Computed values

[LDA] ordered Sr0.5Ca0.5O3 (space group C2) (remark: doubtful: it includes the strain energy of another functional's geometry): energy of mixing ΔE_mix (reference states: SrO3 and CaO3, both in space group Aea2) = -0.334 meV/atom